DFT results

rev-vdW-DF2 predicts that an intralayer H interstitial in free-standing monolayer GaS (remark: not checked against measurements) has a formation energy when neutral (from H2 gas) of 1.60 eV.
HSE06 hybrid DFT gives Co on Mo's site beside a vacancy of Se in free-standing monolayer 2H-MoSe2 (remark: a hybrid suits the metal reservoir poorly; not checked against measurements) a formation energy when neutral (from hcp Co, bcc Mo and solid Se) of 4.91 eV.
r2SCAN+rVV10 predicts that Nb on Mo's site beside F on S's site in free-standing monolayer 2H-MoS2 (remark: not checked against measurements) has a formation energy when neutral (from bcc Nb, F2 gas, bcc Mo and α-S) of -2.67 eV.
rev-vdW-DF2 predicts that Nb adatom on a freestanding 2H-WSe2 monolayer (remark: the same atoms are lower as another defect; not checked against measurements) has a formation energy when neutral (from bcc Nb) of 5.33 eV.
HSE06 hybrid DFT predicts that Ga on In's site beside a vacancy of Se in free-standing monolayer InSe (remark: not checked against measurements) has a formation energy when neutral (from solid Ga, solid In and solid Se) of 2.66 eV.
rev-vdW-DF2 gives isolated Co adatom on an unsupported 1T-HfS2 monolayer (remark: depends on the cell's size; not checked against measurements) a formation energy when neutral (from hcp Co) of 1.18 eV.
r2SCAN+rVV10 predicts that F adsorbed on free-standing single-layer 2H-WS2 with 2% biaxial compressive strain (remark: not checked against measurements) has a formation energy when neutral (from F2 gas) of -0.44 eV.
HSE06 hybrid DFT predicts that isolated N adatom on an unsupported 1T-PtS2 monolayer (remark: the same atoms are lower as another defect; a hybrid suits the metal reservoir poorly; not checked against measurements) has a formation energy when neutral (from N2 gas) of 2.90 eV.
HSE06 hybrid DFT predicts that CH2-for-Te substitution in a suspended 2H-MoTe2 monolayer (remark: not checked against measurements) has a formation energy when neutral (from graphite, H2 gas and solid Te) of 1.64 eV.
HSE06 hybrid DFT predicts that Sb_Se in free-standing monolayer 1T-ZrSe2 (remark: a lower bound, as the guest's own compounds aren't counted; not checked against measurements) has a formation energy when neutral (Zr-rich, with Sb from solid Sb) of 0.61 eV and a formation energy when neutral (Se-rich, with Sb from solid Sb) of 2.96 eV.
r2SCAN+rVV10 predicts that the Ni_Pt + V_Se complex in suspended monolayer 1T-PtSe2 (remark: depends on the cell's size; a lower bound, as the guest's own compounds aren't counted; not checked against measurements) has a formation energy when neutral (Pt-rich, with Ni from fcc Ni) of 1.79 eV and a formation energy when neutral (Se-rich, with Ni from fcc Ni) of 1.25 eV.
rev-vdW-DF2 gives Si-for-Ge substitution in suspended single-layer GeS with puckered (phosphorene-like) structure (remark: a lower bound, as the guest's own compounds aren't counted; not checked against measurements) a formation energy when neutral (Ge-rich, with Si from diamond-structure Si) of 0.55 eV and a formation energy when neutral (S-rich, with Si from diamond-structure Si) of 0.09 eV.